Within r2SCAN+rVV10, BiTiSr2O6 (#148) is found to have a computed E_g of 0.00 eV.
C8H12 (#15) (pressurized to 6 GPa) was studied in PBEsol+D3(BJ), where its directionally averaged hole effective mass (harmonic mean) equals 4.245 mₑ.
Within rev-vdW-DF2, HfZrO4 (P-4m2) (+2.4% biaxial strain in the (001) plane) is found to have a strain energy E_s of 22.03 meV/atom and a ⟨σ_∥⟩ (tension positive) of 12.62 GPa.
AlHfGe (#63) (under biaxial strain of +1.5% in the (001) plane) was studied in DFT (LDA), where its computed E_g equals 0.00 eV.
Mn2KH7 (#65) was studied in DFT-PBEsol, where its lowest Γ-point phonon frequency excluding acoustic modes (imaginary reported as negative) equals 121.9 1/cm.
Within rev-vdW-DF2, BSe (#216) is found to have a N(E) within ~0.2 eV of E_F of 0.829 states/eV per atom, an average electron speed at the Fermi level of 6.313 10⁵ m/s and a ΔE relative to R-3m of 1074 meV/atom.
Within HSE06+D3, BI3 (#176) (pressurized to 6 GPa) is found to have a computed lowest direct bandgap of 2.829 eV and a directionally averaged hole effective mass (harmonic mean) of 0.554 mₑ.
Within DFT-HSE06, AlAuB4 (P6/mmm) (at 12 GPa) is found to have a computed E_g of 0.00 eV.
Within DFT-r2SCAN, CuMgRbTe2 (#119) is found to have a ΔH_f of -0.88 eV/atom.
Sn3Ni3Au (#8) was studied in DFT-PBEsol, where its V/N equals 16.9 Å^3/atom.
C20H14F4O4 (#2) (pressurized to 0.5 GPa) was studied in DD-r2SCANH, where its computed lowest direct bandgap equals 4.926 eV.
Within MACE-MPA-0 (machine-learned potential), ScCa3NSb2 (#71) is found to have a V/N of 24.5 Å^3/atom.
Within PBEsol+SOC, AlIrCo (#216) (parallel (FM) spin order) is found to have a N(E) within ~0.4 eV of E_F of 0.780 states/eV per atom, a maximum local spin moment of 1.749 μ_B and a maximum absolute local orbital moment of 0.127 μ_B.
Within WC, In3Ca (#221) is found to have a V/N of 25.2 Å^3/atom.
Within PET-OMat-S (machine-learned potential), Pb7SSe5Te (#160) (uniaxial strain ε = +1.5% along [0001]) is found to have a strain energy E_s of 0.792 meV/atom and a uniaxial tensile stress (negative in compression) of 0.563 GPa.
NbTa7 (#47) was studied in DFT-PBEsol, where its N(E) within ~0.2 eV of E_F equals 1.363 states/eV per atom.